Computed values

Co3IrPt4 intermetallic (space group No. 51) by DFT-r2SCAN -> DOS at the Fermi level (SOC included) 0.77 per eV per atom, E_coh (SOC) 5.17 eV per atom
La2Au4ZnGa3 intermetallic (space group No. 115) by DFT-r2SCAN -> DOS at the Fermi level (SOC included) 0.53 per eV per atom
scandium hafnium copper germanide (Sc2HfCu4Ge4) (space group No. 71) by DFT-r2SCAN -> DOS at the Fermi level (SOC included) 0.25 per eV per atom
gold tin antimonide (Au3SnSb3) (space group No. 2) by r2SCAN+rVV10 -> DOS at the Fermi level (SOC included) 0.38 per eV per atom
calcium lanthanum telluride (CaLa2Te3) (space group No. 164) by r2SCAN+rVV10 -> DOS at the Fermi level (SOC included) 0.46 per eV per atom
Ni2TaIn intermetallic (space group No. 123) by DFT-r2SCAN -> DOS at the Fermi level (SOC included) 0.45 per eV per atom
CaPtIn3 intermetallic (space group No. 62) by DFT-r2SCAN -> DOS at the Fermi level (SOC included) 0.26 per eV per atom
ZrPd14Au intermetallic (space group No. 123) by DFT-r2SCAN -> DOS at the Fermi level (SOC included) 1.05 per eV per atom
LaIrC2 (space group Amm2) by DFT-r2SCAN -> DOS at the Fermi level (SOC included) 0.15 per eV per atom, E_coh (SOC) 6.75 eV per atom
ScPd2Au6 (space group C2/m) by DFT-r2SCAN -> DOS at the Fermi level (SOC included) 0.31 per eV per atom
thorium copper germanide (ThCu2Ge2) (space group No. 139) by DFT-r2SCAN -> DOS at the Fermi level (SOC included) 0.30 per eV per atom
Mg3Ti2TaN6 (space group C2/m) by DFT-r2SCAN -> DOS at the Fermi level (SOC included) 0.21 per eV per atom, E_coh (SOC) 5.71 eV per atom
barium iridium tin germanide (BaIrSnGe2) (space group No. 107) by DFT-r2SCAN -> DOS at the Fermi level (SOC included) 0.34 per eV per atom
Ba2Ir2In intermetallic (space group No. 71) by DFT-r2SCAN -> DOS at the Fermi level (SOC included) 0.59 per eV per atom
Ba2Au4Ge3Bi (space group No. 115) by DFT-r2SCAN -> DOS at the Fermi level (SOC included) 0.46 per eV per atom
FeNi2Pt intermetallic (space group No. 139) by DFT-r2SCAN -> DOS at the Fermi level (SOC included) 0.86 per eV per atom, E_coh (SOC) 4.91 eV per atom